First-principles data

C6H6IKO4S (P2_1/c) was studied in r2SCAN+rVV10 shifted to the HSE06 gap, where its nb(589 nm) equals 1.76, its n(589 nm) at 40° from c equals 1.78 and its refractive index n at 42° from [100] (λ = 589 nm) equals 1.85.
NaH2SeI (Pmma) was studied in r2SCAN+rVV10 shifted to the HSE06 gap, where its a-axis refractive index at 589 nm equals 1.76, its nb(589 nm) equals 1.87 and its refractive index for 589 nm light polarised parallel to the c-axis equals 1.98.
FrAmI3 (Cmcm) was studied in r2SCAN+rVV10 shifted to the HSE06 gap, where its a-axis refractive index at 589 nm equals 2.39, its nb(589 nm) equals 2.04 and its refractive index for 589 nm light polarised parallel to the c-axis equals 2.11.
Sm2Co(SO4)2(TeO3)2 (P-1) was studied in r2SCAN+U shifted to the HSE06 gap, where its n(589 nm) at 31° from c equals 1.78, its refractive index for 589 nm light polarised at an angle of 57° to the b-axis equals 1.86 and its refractive index n at 25° from [100] (λ = 589 nm) equals 1.88.
Within r2SCAN shifted to the HSE06 gap, NaSH (P21/m) is found to have a n(589 nm) at 8° from c of 1.85, a nb(589 nm) of 1.85 and a refractive index at 589 nm for light polarized almost perpendicular to the bc plane of 1.86.
Within r2SCAN shifted to the HSE06 gap, La3CuO2S3 (Pnma) is found to have an a-axis refractive index at 589 nm of 2.76, a nb(589 nm) of 2.80 and a refractive index for 589 nm light polarised parallel to the c-axis of 2.79.
Within r2SCAN+U shifted to the HSE06 gap, RbFe(CO3)2 (R-3) is found to have a no(589 nm) of 1.86 and a refractive index for 589 nm light polarised parallel to the c-axis of 1.61.
CaBi2O3(TeO3) (R3) was studied in r2SCAN shifted to the HSE06 gap, where its no(589 nm) equals 2.40 and its refractive index for 589 nm light polarised parallel to the c-axis equals 2.26.
Within r2SCAN+rVV10 shifted to the HSE06 gap, PtC10N2H8Cl4 (P-1) is found to have a n(589 nm) at 48° from c of 1.68, a refractive index for 589 nm light polarised at an angle of 25° to the b-axis of 1.91 and a n(589 nm) at 43° from c of 2.12.
Within r2SCAN+rVV10 shifted to the HSE06 gap, (NO2)BiF6 (Cmmm) is found to have an a-axis refractive index at 589 nm of 1.51, a nb(589 nm) of 1.77 and a refractive index for 589 nm light polarised parallel to the c-axis of 1.54.
Bi2InO4Cl (P4/mmm) was studied in r2SCAN shifted to the HSE06 gap, where its no(589 nm) equals 2.34 and its refractive index for 589 nm light polarised parallel to the c-axis equals 2.26.
Within r2SCAN shifted to the HSE06 gap, GdCrS3 (Pnma) is found to have an a-axis refractive index at 589 nm of 3.92, a nb(589 nm) of 4.11 and a refractive index for 589 nm light polarised parallel to the c-axis of 3.50.
Within r2SCAN shifted to the HSE06 gap, Ba4Hf3O10 (I4/mmm) is found to have a no(589 nm) of 2.02 and a refractive index for 589 nm light polarised parallel to the c-axis of 2.04.
C16H18 (C2/c) was studied in r2SCAN+rVV10 shifted to the HSE06 gap, where its nb(589 nm) equals 1.71, its a-axis refractive index at 589 nm equals 1.81 and its refractive index for 589 nm light polarised parallel to the c-axis equals 1.82.
Within r2SCAN+rVV10 shifted to the HSE06 gap, SrPb2Se3 (Immm) is found to have an a-axis refractive index at 589 nm of 3.74, a nb(589 nm) of 5.14 and a refractive index for 589 nm light polarised parallel to the c-axis of 3.72.
Within r2SCAN shifted to the HSE06 gap, B3AsO6 (C2/c) is found to have a nb(589 nm) of 1.72, a 589 nm index of refraction with vibration direction nearly normal to (001) of 1.79 and a refractive index n at 7° from [100] (λ = 589 nm) of 1.84.